Simulation summary

stannite Cu2HgSnS4, (101) surface, half a plane of Hg termination above S
functional: r²SCAN
mean specific surface energy: 0.44 J/m2
mean surface stress (fxx + fyy)/2 (tension positive): -0.2 N/m

orthorhombic La2Cu3Ga (Fmmm), (001) surface, half a plane of CuGa termination above 2 Cu and, on the other side, half a plane of CuGa termination above 2 La
functional: r²SCAN
mean specific surface energy: 1.23 J/m2
mean surface stress (fxx + fyy)/2 (tension positive): 0.7 N/m